Simulation summary

r²SCAN+rVV10 gives KSbBr6 (P4_2/m) an average electron effective mass of 0.92 m_e.
r²SCAN+rVV10 gives RbF·2H2O (Pmc21) an average electron effective mass of 0.54 m_e.